Computed values

With the RPA on parting layers (on PBEsol's orbitals, with r2SCAN+D4's spacing and relaxation), we obtain for ordered Hf0.5Zr0.5S3 (No. 6) an exfoliation energy by the RPA of 17.5 meV/Å². Calculations on Al2Mg2Te2Se3 (No. 164) with the RPA on parting layers (on PBEsol's orbitals, with r2SCAN+rVV10's spacing and relaxation) yield an exfoliation energy by the RPA of 10.5 meV/Å². With the RPA on parting layers (on PBEsol's orbitals, with r2SCAN+rVV10's spacing and relaxation), we obtain for PbAc2I2 (P-3m1) an exfoliation energy by the RPA of 8.4 meV/Å². Calculations on Ga2SnBr6 (R3) with the RPA on parting layers (on PBEsol's orbitals, with r2SCAN+rVV10's spacing and relaxation) yield an exfoliation energy by the RPA of 9.8 meV/Å². Calculations on LiTlHPO3 (C2) with the RPA on parting layers (on PBEsol's orbitals, with r2SCAN+rVV10's spacing and relaxation) yield an exfoliation energy by the RPA of 10.5 meV/Å². Calculations on monoclinic BiLaOS2 with the RPA on parting layers (on PBEsol's orbitals, with r2SCAN+rVV10's spacing and relaxation) yield an exfoliation energy by the RPA of 32.8 meV/Å². With the RPA on parting layers (on PBEsol's orbitals, with r2SCAN+rVV10's spacing and relaxation), we obtain for Bi4Te5S (Cm) an exfoliation energy by the RPA of 16.5 meV/Å². Calculations on rhombohedral Bi2Se3 (R-3m) with the RPA on parting layers (on PBEsol's orbitals, with r2SCAN+D4's spacing and relaxation) yield an exfoliation energy by the RPA of 18.5 meV/Å². Calculations on InSiSe3 (No. 162) with the RPA on parting layers (on PBEsol's orbitals, with optB86b-vdW's spacing and relaxation) yield an exfoliation energy by the RPA of 15.5 meV/Å². Calculations on TiGeO3 (R-3) with the RPA on parting layers (on PBEsol's orbitals, with r2SCAN+U+rVV10's spacing and relaxation) yield an exfoliation energy by the RPA of 12.6 meV/Å². With the RPA on parting layers (on PBEsol's orbitals, with r2SCAN+D4's spacing and relaxation), we obtain for ZrH2As2O6 (No. 164) an exfoliation energy by the RPA of 13.3 meV/Å². Calculations on InSbSe (No. 6) with the RPA on parting layers (on PBEsol's orbitals, with r2SCAN+rVV10's spacing and relaxation) yield an exfoliation energy by the RPA of 16.0 meV/Å². With the RPA on parting layers (on PBEsol's orbitals, with optB86b-vdW's spacing and relaxation), we obtain for orthorhombic germanium monosulfide an exfoliation energy by the RPA of 30.4 meV/Å².